Computed values

Formula  System  Theory  Remark  Reaction Gibbs energy ΔrG at 25 °C [kJ/mol]
transformation of CH₃C(O)OOH plus Si(OH)₂(SiH₃)₂ into CH₃COOH plus Si(OH)₂(SiH₃)(OSiH₃) under aqueous conditions  undissociated molecules at 1 mol/L in pure water, no explicit solvent  DLPNO-CCSD(T)/CBS//B3LYP-D4 plus ωB97M-V/SMD solvation  checked against only a few measurements  -556.6